Q: What does r²SCAN+rVV10 give for W/N co-substituted TiO2 (α-PbO2 type, 16 f.u., 1 W replacing Ti and 2 N replacing O) (most stable configuration found, fully relaxed cell, C2 symmetry) (remark: not checked against measurements; the α-PbO2-type cell's phonons weren't tested)?
A: The average Ti–ligand bond length is 1.945 Å, the ECN of Ti is 5.6, the average W–ligand bond length is 1.911 Å and the ECN of W is 5.